First-principles data

Formula & Symmetry & Method & Result \\
\hline
K1 O6 Sc1 Ti2 & No. 121 & MACE-MPA-0 (machine-learned potential) & minimum optical phonon frequency ω$_{min}$ at the Γ point (imaginary modes negative) -219.3 1/cm \\
Au2 Bi1 Ga1 Gd2 & No. 187 & r2SCAN meta-GGA & magnetic moment 2.5 μ_B/atom \\